First-principles data

| crystal | symmetry | system | functional | remark | result |
|---|---|---|---|---|---|
| Lu$_3$RuO$_7$ | Amm2 | - | r2SCAN | - | average on-site force constant of Lu 208 N/m; average on-site force constant of Ru 601 N/m; average on-site force constant of O 201 N/m |
| CoPdF$_6$ | R-3 | temp. 300 K | r²SCAN+U | - | cubic anharmonic force as a percentage of the harmonic force at classical thermal displacements 17; Γ$_{4ph}$ as a percentage of Γ$_{total}$ for heat-carrying phonons 8; percentage of lattice thermal conductivity from wave-like tunnelling 3 |
| Li$_3$VO$_4$·8H$_2$O | P1 | conduction electrons | HSE06 + SOC | The electrons are so heavy that they may hop rather than move in bands, which the calculation assumes | absolute Seebeck coefficient S(T = 600 K) at doping level N = 1e+18 cm⁻³ -824 uV/K; absolute Seebeck coefficient S(T = 600 K) at doping level N = 1e+19 cm⁻³ -626 uV/K; absolute Seebeck coefficient S(T = 600 K) at doping level N = 1e+20 cm⁻³ -427 uV/K; absolute Seebeck coefficient S(T = 600 K) at doping level N = 1e+21 cm⁻³ -224 uV/K |
| NaCl-type TmN | - | - | r2SCAN | - | highest infrared-active longitudinal optical mode frequency 556 cm⁻¹ |
| IrPTe | P2$_1$3 | - | r2SCAN | - | elastic stiffness C11 365 GPa; elastic stiffness C12 69.8 GPa; elastic stiffness C44 95.0 GPa |
| Ba$_8$Sb$_4$H$_2$O | I4/mmm | - | r²SCAN+rVV10 | - | calculated electronic band gap 0.90 eV |
| La$_3$WO$_6$(BO$_3$) | P6$_3$ | - | r2SCAN | - | largest phonon frequency in the Brillouin zone 1321 cm⁻¹; highest zone-centre LO frequency 1321 cm⁻¹; ⟨ω$_{ph}$⟩ 388 cm⁻¹; θ$_D$ (from mean phonon frequency) 744 K; largest phonon band gap 308 cm⁻¹; vibrational zero-point energy 72.1 meV atom⁻¹ |
| Zn$_2$Ga$_2$O$_5$ | R3m | - | r2SCAN | - | largest longitudinal piezoelectric stress constant 0.19 C/m2; longitudinal piezoelectric d constant maximised over direction 2.3 pC/N; largest shear piezoelectric modulus d 4.6 pC/N; magnitude of the hydrostatic piezoelectric coefficient d$_h$ 0.0 pC/N; effective g$_{33}$ along the optimum direction 21.6 mV m/N; largest squared electromechanical coupling coefficient for thickness vibration 0.1 % |
| ThRhGa | P-62m | - | r2SCAN | - | rms atomic displacement of thorium per Cartesian direction at 0 K 0.031 Å; rms atomic displacement of rhodium per Cartesian direction at 0 K 0.040 Å; rms atomic displacement of gallium per Cartesian direction at 0 K 0.043 Å |
| NaHgPO$_4$ | Cmcm | temp. 300 K | r2SCAN | - | wavenumber below which vibrational modes carry 50% of the heat current 59 cm⁻¹; wavenumber below which vibrational modes carry 90% of the heat current 205 cm⁻¹ |
| 1T-ZrSe2 | P-3m1 | holes | HSE06 + SOC | - | absolute Seebeck coefficient S(T = 900 K) at doping level N = 1e+18 cm⁻³ 231 uV/K; absolute Seebeck coefficient S(T = 900 K) at doping level N = 1e+19 cm⁻³ 422 uV/K; absolute Seebeck coefficient S(T = 900 K) at doping level N = 1e+20 cm⁻³ 244 uV/K; absolute Seebeck coefficient S(T = 900 K) at doping level N = 1e+21 cm⁻³ 89 uV/K |
| TbAgSe2 | I41md | - | HSE06 | - | intrinsic carrier conc. (T = 900 K) 6.9e+15 cm⁻³ |
| LiInGeO$_4$ | Pnma | - | r2SCAN | - | ν of the strongest IR band 648 cm⁻¹; absolute infrared intensity of the most intense band 592 km/mol; total IR intensity 4080 km/mol; highest infrared-active longitudinal optical mode frequency 854 cm⁻¹ |
| NaAgMoO$_4$ | Pnma | - | r2SCAN | - | optical permittivity ε$_{opt}$ 3.59; ionic part of the relative permittivity 4.61; n 1.89; refractive index anisotropy (Δn) 0.157; reflectance in the transparent region below the gap 0.096; electronic polarizability 11.3 Å³ per formula unit |
| MgZnSe2 | P-4m2 | electrons | PBEsol on HSE06 bands | - | phonon cutoff energy 43 meV |
| NaLa2(CO3)3F | P-6m2 | - | r2SCAN | without LO-TO splitting | ω$_{max}$(Γ) 1488 cm⁻¹ |